{"compound": "Cd1 Cl2 O1 Pb1", "space_group": "P21/c", "system": "(010) surface plane, d_slab = 18.1 Å", "method": "HSE06", "valence band maximum below the vacuum level [eV]": 7.82}
{"compound": "Ge1 O1 Sr3", "space_group": "Pnma", "system": "(001) surface plane, d_slab = 7.1 Å", "method": "PBEsol+D3", "valence band maximum below the vacuum level [eV]": 0.70}
{"compound": "Ra2MgF6", "space_group": "I4/mmm", "system": "(100) surface, 4.1 Å film", "method": "HSE12", "valence band maximum below the vacuum level [eV]": 9.72}
{"compound": "Al3 As2 Ga1 P2", "space_group": "P3m1", "system": "(11-20) surface plane, d_slab = 7.9 Å", "method": "HSE06", "valence band maximum below the vacuum level [eV]": 6.00}
{"compound": "Cr1 O3 Sc1", "space_group": "Pnma", "system": "(001) surface plane, d_slab = 10.0 Å", "method": "HISS", "remark": "not the ground state", "valence band maximum below the vacuum level [eV]": 6.91}
{"compound": "B1 Cu1 O2", "space_group": "I-42d", "system": "(110) surface plane, d_slab = 9.1 Å", "method": "HSE06", "valence band maximum below the vacuum level [eV]": 5.97}
{"compound": "Hf2 S9 Se1 Sn3", "space_group": "Cm", "system": "nanosheet, 2L", "method": "r2SCAN+D3(BJ)", "valence band maximum below the vacuum level [eV]": 6.57}
{"compound": "CaLaCuTe3", "space_group": "P21/m", "system": "(010) surface, 4.3 Å film", "method": "LDA", "valence band maximum below the vacuum level [eV]": 5.32}
{"compound": "Ca1 S5 Sn2", "space_group": "Pmmn", "system": "nanosheet, 1-layer", "method": "HSE06+D3(BJ)", "valence band maximum below the vacuum level [eV]": 6.96}
{"compound": "Cd1 Cl3 F1 Rb2", "space_group": "Immm", "system": "(100) surface plane, d_slab = 11.1 Å", "method": "r²SCAN", "valence band maximum below the vacuum level [eV]": 6.27}
{"compound": "Al2 Ga1 In2 Sb5", "space_group": "I-4m2", "system": "(100) surface plane, d_slab = 4.5 Å", "method": "PBEsol", "valence band maximum below the vacuum level [eV]": 4.84}
{"compound": "S1 Te1 W1", "system": "nanosheet", "method": "HISS", "valence band maximum below the vacuum level [eV]": 5.45}
{"compound": "Lu2 O7 Zr2", "space_group": "C2/m", "system": "(110) surface plane, d_slab = 10.9 Å", "method": "r2SCAN+D3(BJ)-ATM", "valence band maximum below the vacuum level [eV]": 6.85}
{"compound": "As2 O3", "system": "neutral oxygen vacancy defect (site 1 of 3) in a sheet, 20-atom simulation cell", "method": "r²SCAN", "valence band maximum below the vacuum level [eV]": 5.53}
{"compound": "F6 Ge1 Tl2", "space_group": "Fm-3m", "system": "(110) surface plane, d_slab = 12.0 Å", "method": "PBEsol", "valence band maximum below the vacuum level [eV]": 7.85}
{"compound": "CaCuSb", "space_group": "P63/mmc", "system": "(11-20) surface, 4.4 Å film", "method": "HSE06", "valence band maximum below the vacuum level [eV]": 4.46}
{"compound": "CuGaOS", "space_group": "P21/c", "system": "(001) surface, 5.9 Å film", "method": "HLE16", "valence band maximum below the vacuum level [eV]": 7.54}
{"compound": "Mg1 Pb2 Se4 Sn1", "space_group": "C2/m", "system": "(010) surface plane, d_slab = 10.4 Å", "method": "TM", "valence band maximum below the vacuum level [eV]": 4.40}
{"compound": "Er1 K1 Te2", "space_group": "R-3m", "system": "(11-20) surface plane, d_slab = 4.4 Å", "method": "BEEF-vdW", "valence band maximum below the vacuum level [eV]": 5.27}
{"compound": "ordered PbS0.75Se0.25", "space_group": "P21/m", "system": "(010) surface plane, d_slab = 10.5 Å", "method": "BLYP", "valence band maximum below the vacuum level [eV]": 4.37}
{"compound": "Ag1 Br4 H2 Rb1", "space_group": "I222", "system": "(010) surface plane, d_slab = 8.1 Å", "method": "LDA", "valence band maximum below the vacuum level [eV]": 6.31}
{"compound": "La1 Rb1 S2", "space_group": "R-3m", "system": "(11-20) surface plane, d_slab = 6.4 Å", "method": "WC", "valence band maximum below the vacuum level [eV]": 3.63}
{"compound": "Ge1 Si5", "space_group": "P2/c", "system": "(001) surface plane, 12.3 Å slab, dangling bonds saturated with H", "method": "SG4", "valence band maximum below the vacuum level [eV]": 4.87}
{"compound": "Ag2CdSiSeTe3", "space_group": "Cm", "system": "(010) surface, 8.8 Å film", "method": "r²SCAN", "valence band maximum below the vacuum level [eV]": 5.53}
{"compound": "ordered Cd0.5Hg0.5S", "system": "(100) surface slab, around 10 Å thick, {110} surface in the parent cubic setting, substitutional Te on the outermost S sites", "method": "r²SCAN", "valence band maximum below the vacuum level [eV]": 4.94}
{"compound": "Ba1 O1 S1 Zn1", "space_group": "P3m1", "system": "(11-20) surface plane, d_slab = 6.0 Å", "method": "PBEsol", "valence band maximum below the vacuum level [eV]": 4.45}
{"compound": "ordered GaTe0.5S0.5", "system": "nanosheet", "method": "PBEsol", "valence band maximum below the vacuum level [eV]": 5.51}
{"compound": "Te2 W1", "space_group": "P-6m2", "system": "nanosheet, 1-layer", "method": "rev-vdW-DF2", "valence band maximum below the vacuum level [eV]": 4.80}
{"compound": "Al2 In1 N1 P2", "space_group": "I-4m2", "system": "(100) surface plane, d_slab = 7.5 Å", "method": "TASK", "valence band maximum below the vacuum level [eV]": 4.88}
{"compound": "Na4OI2", "space_group": "I4/mmm", "system": "(100) surface, 11.6 Å film", "method": "HISS", "valence band maximum below the vacuum level [eV]": 5.78}
{"compound": "monoclinic GeO2", "space_group": "P21/c", "system": "(001) surface plane, d_slab = 4.4 Å", "method": "r2SCAN+rVV10", "valence band maximum below the vacuum level [eV]": 7.37}
{"compound": "ordered Mg0.5Cd0.5Te", "space_group": "R3m", "system": "(11-20) surface plane, d_slab = 9.2 Å", "method": "mBEEF", "valence band maximum below the vacuum level [eV]": 5.97}